Simulation summary

According to PBEsol, Hg2AuCu (P4/mmm, No. 123) (remark: doubtful: the cell and its end members may not have kept one structure) has an enthalpy of mixing ΔH_mix from the Pm-3m end members Au3Cu and Hg3Cu of -10.08 meV per atom.

At the HSE06 level, HgAu5Cu2 (I4/mmm, No. 139) (remark: doubtful: the cell and its end members may not have kept one structure) shows an enthalpy of mixing ΔH_mix from the Pm-3m end members Au3Cu and Hg3Cu of -20.28 meV per atom.

At the MACE-MPA-0 (machine-learned potential) level, Hg5AuCu2 (I4/mmm, No. 139) (remark: doubtful: the cell and its end members may not have kept one structure) shows an enthalpy of mixing ΔH_mix from the Pm-3m end members Au3Cu and Hg3Cu of 10.38 meV per atom.